DD-PBE0 on HSE06 geometries predicts that a hydrogen interstitial defect in elemental silicon (charge 0, spin 1/2, about D3d symmetry, nucleus: Si with 4 Si at 2.34 to 2.36 Å, 3.55 Å from the atom with the most spin, mean of 6 alike) (remark: this charge is never the stable one; probably depends on the cell's size) has a net spin on the atom (in its Voronoi cell) of 0.014 electrons.
harmonic transition-state theory on optB88-vdW//rev-vdW-DF2 predicts that splitting of Al(C2H5)3F* into Al(C2H5)2F* + C2H5* on the mixed aluminum/iridium-terminated IrAl(110) surface (remark: the same calculation in rev-vdW-DF2 missed its lab check on barriers) has a log10 of the backward rate constant in s⁻¹ (300 °C, per site at unit coverages) of 3.8.
r²SCAN predicts that AlN in the NaCl (B1) structure containing 16.7% indium on the metal sites (no applied stress, one SQS realization with cell contents Al40In8N48) (remark: the same calculation in r2SCAN+rVV10 missed its lab check) has an energy relative to the wurtzite phase of 532.7 meV per formula unit.
HSE06 on r2SCAN geometries predicts that an O atom (bonded to 3 In and 1 Ga; 3.97 Å from the defect) at interstitial H (charge +1; as a hydroxyl; nearest metals Ga at 2.4 Å, In at 2.4 Å, In at 2.7 Å, Zn at 2.8 Å and Zn at 3.0 Å) in amorphous indium gallium zinc oxide with an atomic ratio of In:Ga:Zn = 2:1:2 (remark: such values missed their lab check; a learned potential made the glass) has a quadrupole coupling C_Q of ¹⁷O of -1.30 MHz.
r2SCAN+rVV10 gives one Sn atom on free-standing monolayer GaS with one S vacancy in the upper face (where it lands from above) (remark: this method missed its lab check) a height above the sheet's mid-plane of 3.28 Å.
PBEsol on HSE06 geometries predicts that interstitial Cu in zinc-blende SiGe (F-43m) (an ordered alloy, charge 0, spin 1/2, about Td symmetry, nucleus: Cu with 4 Si at 2.45 Å and 6 Ge at 2.80 to 2.81 Å, part of the defect and with the most spin) (remark: probably depends on the cell's size) has a net spin on the atom (in its Voronoi cell) of 0.113 electrons.
rev-vdW-DF2//r2SCAN+rVV10 predicts that the ligand transfer F* + HI → I* + HF, which hands I to a top Si atom (originally bonded to 3 O and 1 F) on α-cristobalite SiO2(101) with 4.9 F per nm² (1.63 nm² cell) (remark: not checked against measurements) has an adsorption energy before reaction (negative if bound) of -0.20 eV, a reaction energy (from the separated reactants to the separated products) of 0.68 eV, a reaction energy (from the separated reactants to the adsorbed products, before desorption) of 0.52 eV and a desorption energy of the gaseous product of 0.16 eV.
r2SCAN-D4//ωB97X-D3(BJ) gives the gas-phase dissociative electron attachment e⁻ + GaBr3(NCMe) → GaBr2(NCMe) + Br⁻ (NCMe: acetonitrile) (remark: not checked against measurements) a thermochemical threshold energy at 0 K of 0.40 eV.
PBE0-D3(BJ) gives gaseous YCp2Ph a shortest Y-C distance (centre to ligand) of 2.326 Å, a longest Y-C distance (centre to ligand) of 2.634 Å, an intrinsic atomic orbital charge on the central Y of 1.21 e and a Bader charge on the central Y of 1.95 e.
PBE0-D3(BJ) gives the gas-phase reaction P(NEtMe)3 → P(NHMe)(NEtMe)2 + C2H4 a magnitude of the transition state's imaginary frequency of 603 cm-1, a C-H distance in the transition state (breaking bond) of 1.802 Å, a N-C distance in the transition state (breaking bond) of 1.559 Å and a N-H distance in the transition state (forming bond) of 1.109 Å.
HSE06 ΔSCF on r2SCAN geometries predicts that a hydrogen interstitial defect adjacent to substitutional nitrogen on the carbon site in 4H-carborundum (4H polytype, charge 0, on the C site with 4 Si at 1.89 Å, atom: N with 4 Si at 1.84 to 1.93 Å, part of the defect) (remark: such values missed their lab check) has a core-level N 1s binding-energy shift (relative to N on C's site at charge +1) of -0.83 eV.
transition-state theory on HSE06-D3(BJ)//r2SCAN+rVV10 gives the reaction [C2H3O2]* + HfCp2Cl2 → Cl* + [C2H3O2]Hf(C5H5)2Cl (HfCp2Cl2 = dichlorobis(cyclopentadienyl)hafnium) at a full inhibitor layer of acetic acid (bound by AcOH + NH2* → C2H3O2* + NH3; 4.3 per nm²), less one molecule per cell, on amorphous Si3N4 film surface with NH2 and NH site densities of 4.3 and 4.3 nm⁻², respectively (supercell area 1.16 nm², p_gas = 10 Pa) (remark: not checked against measurements; its edge-sharing tetrahedra may be unusually reactive; one patch of a glass that a learned potential made; the slab has a lower form; with estimated vibrations) a log10 of the net rate per site in s⁻¹, ignoring competing reactions (150 °C) of -21.2, a log10 of the net rate per site in s⁻¹, ignoring competing reactions (250 °C) of -17.6 and a log10 of the net rate per site in s⁻¹, ignoring competing reactions (350 °C) of -15.2.
detailed balance with unit sticking on RPBE//rev-vdW-DF2 gives CH3NCO adsorbed on the Ru (10-11) facet (remark: the same calculation in rev-vdW-DF2 missed its lab check on binding energies) a log10 of the desorption rate constant in s⁻¹ (200 °C) of 7.3, a log10 of the desorption rate constant in s⁻¹ (300 °C) of 9.1 and a log10 of the desorption rate constant in s⁻¹ (400 °C) of 10.4.
transition-state theory on optB88-vdW//r2SCAN+rVV10 predicts that bis(cyclopentadienyl)dimethylhafnium adsorbed on a full inhibitor layer of (dimethylamino)trimethylsilane (bound by SiMe3(NMe2) + H* → SiC3H9* + C2H7N; 2.5 per nm²), less one molecule per cell, on amorphous HfO2 film surface with an areal OH density of 6.7/nm² (simulation cell cross-section 1.19 nm²) (remark: not checked against measurements; one patch of a glass that a learned potential made; with estimated vibrations) has a Arrhenius activation energy of molecular desorption (250 °C) of 1.17 eV, a log10 of the rate constant of molecular desorption in s⁻¹ (150 °C) of 3.9, a log10 of the rate constant of molecular desorption in s⁻¹ (250 °C) of 6.6 and a log10 of the rate constant of molecular desorption in s⁻¹ (350 °C) of 8.3.
LDA gives w-GaN with 6.25% Ge and 2.08% compensating vacancies on the cation sublattice (cell relaxed to zero stress, single Ga44Ge3N48 SQS, all units switched together via the layered hexagonal phase) (remark: not checked against measurements) a switching barrier of 446.0 meV per formula unit, an energy of the reversed state relative to the start, with the dopants left in place of -0.1 meV per formula unit and a spontaneous polarization (half the charge switched along c) of 137.1 μC/cm².
BEEF-vdW on rescaled rev-vdW-DF2 geometries predicts that O adsorbed on Rh(111) (1.8 O/nm², most stable site) (remark: the same calculation in rev-vdW-DF2 missed its lab check on pure metals) has an adsorption energy (O taken from gaseous H2O minus H2, negative if exothermic) of 0.36 eV.